First-principles data

When a Ga atom (bonded to 3 N) of gaseous tris(diethylamido)gallium (Ga(NEt2)3) (isolated gas-phase molecule) is calculated with HSE06 ΔSCF on r²SCAN+rVV10 geometries (remark: its lab check passed, but lacked some of these elements), the Ga 2p3/2 binding energy shift relative to Ga bonded to 3 C in gas-phase trimethylgallium is -0.65 eV.
We ran PBEsol ΔSCF on r²SCAN+rVV10 geometries on a surface Ga atom (bonded to 3 O, and to Cl of the adsorbate; 1.9 Å below the adsorbate-free surface's top heavy atom) beside reacted BCl3 (split into BCl2 (on O and Zn) and Cl (on Ga)) on clean amorphous InGaZnO<sub>4</sub> surface (surface coverage 0.86 nm⁻²) (remark: its lab check passed, but had no case like this; one small patch, and a learned potential made the glass; other products may be lower) and found that its Ga 2p3/2 CLS relative to the substrate component is 0.31 eV.
We ran RPBE ΔSCF on r²SCAN+rVV10 geometries on a Ga atom (bonded to 3 C, and to N of the surface) of intact adsorbed GaMe3 on pristine TiN(100) (surface coverage 0.86 nm⁻²) (remark: not checked against measurements; the hole is probably overscreened in this small cell) and found that its core-level Ga 2p3/2 binding-energy shift (relative to Ga bonded to 3 C in gaseous GaMe3, after adding the adsorbate-free surface's work function) is -3.07 eV.
We ran HSE06 ΔSCF on r²SCAN+rVV10 geometries on a surface Ga atom (bonded to 4 N; 1.7 Å below the surface's top heavy atom; one of 6 alike) of (NH<sub>2</sub> + H)/GaN(10-10) (one Ga-NH<sub>2</sub> bond per top Ga, one N-H bond per top N) (remark: its lab check passed, but had no case like this) and found that its Ga 2p3/2 CLS relative to the substrate component is 0.09 eV.